First-principles data

Crystal  Symmetry  System  Method  Remark  Formation energy [eV/atom]
Ga2Hg2Se3Te  #156  -  DFT-LDA  doubtful: it includes the strain energy of another functional's geometry  -0.22
AuNi  #123  ferromagnetically ordered  r²SCAN+rVV10  doubtful: it includes the strain energy of another functional's geometry  0.13